{"formula": "SrHfSe₆", "case": "two-dimensional structure", "xc": "rVV10", "remark": "doubtful", "DOS near E_F (about ±0.4 eV) [states/eV per atom]": 0.329}